clean Cu(111) surface, surface Cu atom (bonded to 9 Cu, and to Ge of the adsorbate; level with the adsorbate-free surface's top heavy atom; one of 2 alike) beside reacted GeH4 (split into GeH3 (on Cu) and H (on Cu)), at a coverage of 1.14/nm² by r2SCAN+rVV10 (remark: other products may be lower) -> smallest bond length d(Cu–Cu) 2.48 Å, longest Cu-Cu bond distance 2.57 Å, surface–adsorbate Cu–Ge bond length 2.56 Å